{"formula": "tetragonal Al₃P₂As", "sg": "P4̄m2, #115", "case": "neutral aluminum vacancy (site 2 of 4), 48-atom supercell", "xc": "DFT-PBEsol", "remark": "doubtful: the cell, or its vacuum, may be too small for this result", "theoretical widest band gap in the vicinity of the Fermi level [eV]": 0.989}
{"formula": "cubic Nb-Mo compound Nb₃Mo", "sg": "Fm3̄m, #225", "case": "neutral niobium vacancy (next to 8 Nb), 32-atom supercell, Mo-rich conditions", "xc": "MS-B86bl", "remark": "doubtful: it includes the strain energy of another functional's geometry", "defect formation enthalpy ΔHf [eV]": 2.48}
{"formula": "TaMoTe4", "case": "I substituting for Te (site 2 of 4) in a sheet, 1 in 24", "xc": "DFT-HSE06", "remark": "doubtful: it includes the strain energy of another functional's geometry", "substitution energy [eV]": 0.03}
{"formula": "In2Ga2PSb3", "sg": "Amm2", "case": "Si substituting for Ga (next to 4 Sb), 1 in 8", "xc": "DFT-HSE06", "theoretical highest occupied to lowest unoccupied eigenvalue gap [eV]": 0.000}
{"formula": "tetragonal calcium nickel zinc phosphide (Ca₂Ni₄ZnP₃)", "sg": "P4̄m2, #115", "case": "neutral nickel vacancy (site 2 of 3), 30-atom supercell", "xc": "DFT (LDA)", "density of states N(E) averaged over approximately EF ± 0.4 eV [states/eV per atom]": 0.520}
{"formula": "monoclinic AuPO₄", "sg": "C2/c, #15", "xc": "DSH", "remark": "doubtful", "theoretical widest band gap in the vicinity of the Fermi level [eV]": 5.247}
{"formula": "orthorhombic Ta-Mo-Zn-Ga compound Ta₄Mo₂Zn₃Ga", "sg": "Amm2, #38", "xc": "PET-OMAD-S (machine-learned potential)", "remark": "doubtful: the cell and its end members may not have kept one structure", "ΔH_mix relative to Ta₂MoGa₂ (P4/mbm) and Ta₂MoZn₂ (P4/mbm) [meV atom⁻¹]": -10.47}
{"formula": "monoclinic neodymium phosphide (NdP₅)", "sg": "P2₁/m, #11", "xc": "DFT-PBEsol", "net magnetization [μB/atom]": 0.52}
{"formula": "ZrSnSe2S2", "sg": "P-4", "case": "neutral Sn vacancy (next to 4 S), 24-atom cell, from the pure elements", "xc": "DFT (LDA)", "remark": "doubtful: it includes the strain energy of another functional's geometry", "defect formation enthalpy ΔHf [eV]": 2.60}
{"formula": "tetragonal silver aluminum telluride (AgAlTe₂)", "sg": "I4̄2d, #122", "case": "lutetium substituting for silver, sublattice concentration 1/10", "xc": "AM05", "remark": "doubtful: it includes the strain energy of another functional's geometry", "substitution energy [eV]": 0.88}
{"formula": "Sr4Rh2Au2CN", "sg": "I4/mmm", "xc": "DFT-PBEsol", "longitudinal sound speed in the polycrystalline material [km/s]": 4.036, "speed of sound (shear waves, polycrystal) [km/s]": 2.211, "θD^el [K]": 263.3}
{"formula": "tetragonal V-Co-Ni compound VCo₃Ni₄", "sg": "I4/mmm, #139", "case": "(100) surface, t_film = 3.4 Å", "xc": "MACE-MPA-0 (machine-learned potential)", "surface energy [J m⁻²]": 2.39}
{"formula": "orthorhombic magnesium rhodium silicide (MgRh₂Si)", "sg": "Cmcm, #63", "case": "(001) surface, t_film = 10.5 Å", "xc": "DFT-r2SCAN", "workfunction [eV]": 3.97}
{"formula": "monoclinic silver gold sulfide (AgAuS₂)", "sg": "C2/m, #12", "xc": "DFT-PBEsol", "lowest optical-branch frequency at the BZ center (negative for an imaginary mode) [cm-1]": 39.71}
{"formula": "trigonal lanthanum bismuth sulfide (La₃Bi₂S)", "sg": "P3̄m1, #164", "case": "selenium substituting for sulfur, sublattice concentration 1/4", "xc": "DFT (LDA)", "density of states N(E) averaged over approximately EF ± 0.4 eV [states/eV per atom]": 0.350}
{"formula": "Sr2Pd4BiSb", "sg": "C2/c", "xc": "DFT-PBEsol", "density of states N(E) averaged over approximately EF ± 0.4 eV [states/eV per atom]": 0.456, "ΔH_mix relative to SrPd₂Bi (Pmmn) and SrPd₂Sb (Pmmn) [meV atom⁻¹]": -1.357}
{"formula": "trigonal GaBNP", "sg": "P3m1, #156", "case": "(112̄0) surface, t_film = 9.5 Å", "xc": "r2SCAN+D4", "theoretical Eg [eV]": 1.44}
{"formula": "orthorhombic Pd-Cu-In compound Pd₅CuIn₂", "sg": "Pbam, #55", "case": "neutral nitrogen in an interstitial position, pure-element reservoirs, 32-atom supercell", "xc": "PET-OMat-S (machine-learned potential)", "defect formation enthalpy ΔHf [eV]": 2.22}
{"formula": "orthorhombic silver copper gallium sulfide (AgCu₂GaS₄)", "sg": "Pmn2₁, #31", "case": "neutral silver antisite on the gallium site, pure-element reservoirs, 32-atom supercell", "xc": "BEEF-vdW", "remark": "doubtful: it includes the strain energy of another functional's geometry", "defect formation enthalpy ΔHf [eV]": 2.69}
{"formula": "orthorhombic Ti-Nb-Co-Ni compound TiNb₅Co₃Ni₃", "sg": "Imm2, #44", "xc": "PET-OMat-S (machine-learned potential)", "ΔEf [eV/atom]": -0.16}
{"formula": "tetragonal Rh-Pt-Cu-Al compound RhPt₂CuAl₈", "sg": "P422, #89", "xc": "DFT-r2SCAN", "density of states N(E) averaged over approximately EF ± 0.4 eV [states/eV per atom]": 0.383}
{"formula": "orthorhombic niobium boride (Nb₃B₄)", "sg": "Immm, #71", "case": "(100) surface, t_film = 7.8 Å", "xc": "DFT-r2SCAN", "surface energy [J m⁻²]": 3.26}
{"formula": "trigonal BeTlSbCl₆", "sg": "P3, #143", "xc": "EV93", "electron band mass [m₀]": 1.74}
{"formula": "Hf3TiS3Se5", "sg": "Pm", "case": "sheet, 2 layers", "xc": "PET-MAD-S 1.6+D3(BJ) (machine-learned potential)", "cleaving energy [J m⁻²]": 0.37}
{"formula": "monoclinic Ga₆Al₂P₃As₅", "sg": "Pm, #6", "case": "neutral arsenic vacancy (site 1 of 5), 32-atom supercell", "xc": "DFT-r2SCAN", "theoretical widest band gap in the vicinity of the Fermi level [eV]": 0.274, "theoretical highest occupied to lowest unoccupied eigenvalue gap [eV]": 0.000}
{"formula": "rhombohedral Ta-W-Mo compound Ta₂W₂Mo", "sg": "R3̄m, #166", "xc": "MACE-MPA-0 (machine-learned potential)", "Hill shear modulus [GPa]": 103.1, "polycrystalline Young's modulus (Hill) [GPa]": 277.4, "c11 [GPa]": 424.5, "c12 [GPa]": 222.5, "c13 [GPa]": 240.5, "c33 [GPa]": 442.7}
{"formula": "tetragonal aluminum niobium oxide (AlNbO₄)", "sg": "I4₁md, #109", "xc": "DFT-r2SCAN", "cell length a [Å]": 6.467, "lattice parameter c [Å]": 5.918}
{"formula": "tetragonal Ti-Ru-Ga compound Ti₅Ru₄Ga", "sg": "P4/mmm, #123", "case": "(110) surface, t_film = 6.5 Å", "xc": "DFT-PBEsol", "workfunction [eV]": 4.64}
{"formula": "hexagonal Ca-La-Rh-In compound CaLaRh₄In₂", "sg": "P6̄m2, #187", "case": "neutral calcium vacancy, pure-element reservoirs, 32-atom supercell", "xc": "r2SCAN+SOC", "remark": "doubtful: it includes the strain energy of another functional's geometry", "defect formation enthalpy ΔHf [eV]": 3.59}
{"formula": "tetragonal Nb-Au compound Nb₂Au₃", "sg": "I4/mmm, #139", "case": "(110) surface, t_film = 6.1 Å", "xc": "DFT-HSE06", "theoretical Eg [eV]": 0.00}
{"formula": "monoclinic In₈PAs₃Sb₄", "sg": "Pm, #6", "case": "neutral antimony vacancy (site 4 of 4), pure-element reservoirs, 32-atom supercell", "xc": "DFT-r2SCAN", "defect formation enthalpy ΔHf [eV]": 2.53}
{"formula": "tetragonal Au-Ag-Zn compound AuAg₄Zn₄", "sg": "I4/mmm, #139", "case": "(110) surface, t_film = 18.6 Å", "xc": "SCAN+rVV10", "workfunction [eV]": 4.55}